Q: What does RPBE at r²SCAN's lattice give for the P-O pair (P_Si–O_i) in beta-trisilicon tetranitride (P6_3/m) (charge 0, Cs symmetry)?
A: The d(O–P) at the defect is 1.502 Å.

Task: estimate the r²SCAN result for a Na substitutional on Nb (Na_Nb) in NbC (columbium carbide) (Fm-3m) (remark: not checked against measurements).
Answer: dissolution energy of Na with elemental bulk Na and Nb as reference states 3.49 eV

Q: What does RPBE on rescaled r²SCAN geometries give for a Br interstitial (Br_i) in TiAlN2 (I4_1/amd) (most stable site, Br taken from HBr with release of H2) (remark: not checked against measurements; the small cell strains the interstitial, raising its energy)?
A: The solution energy E_sol excluding zero-point energy is 10.00 eV and the heat of solution with the ZPE correction calculated in r2SCAN is 10.02 eV.

Q: What does HSE06 give for the Mn-vacancy pair (Mn_Ga–V_Ga) in wurtzite gallium mononitride (P6_3mc) (charge +2, spin 5/2, about Cs symmetry, nucleus: Ga with 4 N at 1.93 to 1.95 Å, 5.17 Å from the atom with the most spin) (remark: a state with opposed spins is lower; the ground state is unsure; the isotropic part lacks core polarization)?
A: The gallium-69 hyperfine parameter along the principal axis of weakest coupling is -20.0 MHz, the middle principal value of A(⁶⁹Ga) by magnitude is -20.4 MHz and the largest-magnitude principal value of the ⁶⁹Ga hyperfine tensor is -20.7 MHz.

Task: estimate the HSE06 ΔSCF on r²SCAN+rVV10 geometries result for a surface O atom (bonded to 4 La; 1.0 Å below the adsorbate-free surface's top heavy atom) beside reacted Si2H6 (split into SiH3 (on O) and SiH3 (on La)) on unfunctionalized (0001) face of hexagonal La2O3 (coverage 0.83 per nm²) (remark: its lab check passed, but had no case like this; the substrate's O line converged slowly; other products may be lower; a little less sure, as it converged slowly).
Answer: O 1s relative binding energy (substrate line set to zero) -0.18 eV

Task: estimate the rev-vdW-DF2 result for the band of the wag of CH2 bonded to two C (mixed with the twist of CH2 bonded to two C; 4 modes per cell) at the reacting site after the step O-H* + Ir(EtCp)(cod) → O-Ir(cod)* + EtCpH (cod = 1,5-cyclooctadiene) on α-cristobalite SiO2(101) slab bearing 4.9 single silanols (≡Si-OH) per square nanometer of surface (1.6 nm² cell) (remark: not checked against measurements; the product may have lower forms).
Answer: infrared intensity per cell for polarization perpendicular to the surface 0.6 km/mol

Q: What does rev-vdW-DF2 give for Al(CH3)3 on Mo(110) in the presence of preadsorbed acac (2.3 ligands/nm²) (1.75 nm² cell, acac: acetylacetonate) (remark: the layer has a lower arrangement that the search missed)?
A: The shortest adsorbate-to-substrate Al–Mo bond distance is 2.77 Å, the shortest adsorbate-to-substrate C–Mo bond distance is 2.38 Å, the shortest adsorbate-to-substrate H–Mo bond distance is 2.11 Å and the max. Al-C bond length (adsorbate) is 2.09 Å.

Q: What does DD-r²SCAN give for the N-vacancy pair (N_O–V_O) in β-gallium sesquioxide (C2/m) (on the O site with 3 Ga neighbours at a mean 1.91 Å and the O site with 4 Ga neighbours at a mean 2.01 Å, net spin 0 μB at charge +1 and 1 μB at charge 0, in a metastable form at charge +1) (remark: one charge is never the lowest (negative U); one vibration describes it poorly; the host also self-traps holes; from an extrapolated curve; such barriers missed their lab check, and real ones can be far lower)?
A: The ΔEb for h⁺ capture (Marcus), initial charge state 0 is 0.45 eV.

Q: What does harmonic transition-state theory on RPBE//rev-vdW-DF2 give for the elementary step HCl* + O* → OH* + Cl* on RuAl(110) with mixed Al/Ru termination?
A: The log10 of the forward rate constant in s⁻¹ at 200 °C, per site at unit coverages is 12.8, the log10 of the forward rate constant in s⁻¹ at 300 °C, per site at unit coverages is 12.7, the log10 of the forward rate constant in s⁻¹ at 400 °C, per site at unit coverages is 12.7 and the log10 of the site-normalized backward rate constant in s⁻¹ at unit coverages, 300 °C is 5.8.

Q: What does DD-PBE0 on HSE06 geometries give for the Al-Zn pair (Al_In–Zn_In) in cubic diindium trioxide (charge 0, spin 1/2, on the In site with 6 O at a mean 2.18 Å and the In site with 6 O at a mean 2.19 Å, about C1 symmetry, nucleus: O with 1 Al at 1.91 Å and 2 In at 2.21 to 2.23 Å, 2.61 Å from the atom with the most spin) (remark: a lower, rearranged state exists)?
A: The ¹⁷O hyperfine coupling (Axx + Ayy + Azz)/3 is -17.6 MHz, the A_dip(¹⁷O) (A∥ = A_iso + 2A_dip) is -18.5 MHz, the e²qQ/h for ¹⁷O is -2.72 MHz and the site spin magnetisation (Voronoi-cell integration) is 0.111 electrons.

Q: What does HSE06 give for V_O+N near the SiO2/4H-SiC polar-face interfaces (0.7 Å into the amorphous SiO2 from interface 2, the C face, (000-1), of 4H-SiC against SiO2) (remark: one site in one model; this method missed its lab check)?
A: The isotropic hyperfine coupling constant A_iso of the 14N nucleus with the most spin density, charge state 0 is 26.0 MHz.

Task: estimate the r²SCAN on HSE06 geometries result for the C-N pair (C_Si–N_C) in 4H-carborundum (P6_3mc) (4H polytype, charge 0, spin 1/2, on the hexagonal site of C and the quasi-cubic site of Si, about Cs symmetry, nucleus: C with 3 C at 1.57 Å, part of the defect and with the most spin) (remark: in a test radical the isotropic part was over 25% off the all-electron value).
Answer: isotropic HFCC for ¹³C 165 MHz and ¹³C anisotropic hyperfine parameter b (A∥ = a + 2b) 66.0 MHz